DFT results

compound & symmetry & system & theory & calculated band-gap energy [eV] \\
\hline
Fe2PCl & P4mm & at the lattice parameters of Mn2PCl & DFT (PBE) & 0.0 \\
W2MoSi6 & C2/m & -1.5% biaxial strain in the (001) plane & DFT (PBE) & 0.0 \\
Heusler Ni2MnSn & Fm-3m & -0.8% biaxial strain in the (111) plane & rSCAN & 0.0 \\
ordered In0.5Ga0.5AlO3 & R3 & uniaxial strain ε = -3% along [11-20] & HSE06@PBE & 4.5 \\